1. O vacancy near the interface of HfO<sub>2</sub>/SiO<sub>2</sub> on the (110) surface of Si, SiO<sub>2</sub> side of interface 1 between the upper Si(110) surface and amorphous SiO<sub>2</sub>, depth 0.2 Å, site coordinated to 2 Si: TASK (remark: one site in one model; one charge is only metastable; not converged with the cell's size; the same calculation in HSE06 missed its lab check) Fermi energy relative to the Si VBM at which charge states +2 and +1 are equally stable -0.02 eV, Fermi energy relative to the Si VBM at which charge states +2 and 0 are equally stable -1.36 eV, Fermi energy relative to the Si VBM at which charge states 0 and -2 are equally stable 2.28 eV, Fermi energy relative to the Si VBM at which charge states -1 and -2 are equally stable 1.26 eV
2. Si dangling bond (backed by two O and one Si) with added S near the interface of SiO2 on Si(001) (model 2), depth in a-SiO<sub>2</sub> = 0.9 Å, relative to interface 1: TASK (remark: one site in one model; a lower structure may be missing; the passivant also bonds to other atoms; includes a wider rearrangement of the stack; its rebonding leaves an atom further out short of a bond; the same calculation in HSE06 missed its lab check) Fermi energy relative to the Si VBM at which charge states 0 and -1 are equally stable 0.17 eV